Formula; System; Functional; Remark; Energy of the heaped or upright form less the flat-lying form [eV]
a 4-atom Al cluster on TiN(111), with a full layer of O in the places of the next N; unreacted with the surface; PBEsol; "the same calculation in r2SCAN+rVV10 missed its lab check; a larger cell may hold a lower, longer shape; an idealized termination"; -0.29
Al_3 cluster on α-cristobalite SiO2(101) functionalized with F at 4.9 per nm²; adsorbed without reacting with the surface; rev-vdW-DF2; "the same calculation in r2SCAN+rVV10 missed its lab check; rests on an intact structure that is metastable against reacting with the surface"; 0.12
4-atom Ru nucleus on a substrate-free MoS2 monolayer with one S vacancy for every 16 top S sites; adsorbed without reacting with the surface; r²SCAN+rVV10; "this method missed its lab check; rests on an intact structure that is metastable against reacting with the surface"; -0.33
Au_3/θ-TaN(0001)-Ta (clean surface, Ta-terminated); adsorbed without reacting with the surface; RPBE; the same calculation in r2SCAN+rVV10 missed its lab check; 1.25
4-atom W cluster on the bare α-Al2O3(0001) surface; adsorbed without reacting with the surface; PBEsol; "the same calculation in r2SCAN+rVV10 missed its lab check; the flat form isn't level"; -0.55
copper cluster containing 3 atoms, supported on ruthenium(0001); adsorbed without reacting with the surface; RPBE; the same calculation in r2SCAN+rVV10 missed its lab check; 1.25
Ti_4/h-BN monolayer; adsorbed without reacting with the surface; PBEsol; the same calculation in r2SCAN+rVV10 missed its lab check; 0.29
iridium cluster containing 6 atoms, supported on copper(111); adsorbed without reacting with the surface; RPBE; "the same calculation in r2SCAN+rVV10 missed its lab check; a larger cell may hold a lower, longer shape"; 1.26
a 6-atom Rh cluster on bare monoclinic HfO2(-111); unreacted with the surface; rev-vdW-DF2; the same calculation in r2SCAN+rVV10 missed its lab check; -1.39
a 4-atom Ag cluster on Si(100)-(2×1), with one H on each dimer atom; unreacted with the surface; rev-vdW-DF2; "the same calculation in r2SCAN+rVV10 missed its lab check; rests on an intact structure that is metastable against reacting with the surface; the flat form isn't level"; 0.03